{"formula": "cubic Pd3AgB", "sg": "Pm-3m", "xc": "r²SCAN", "colour parameter L*": 85, "a* value": -1, "b* value": 6, "chroma C*": 6}
{"formula": "orthorhombic YSc5Al6", "sg": "Immm", "xc": "r²SCAN", "colour parameter L*": 82, "a* value": -1, "b* value": 4, "chroma C*": 4}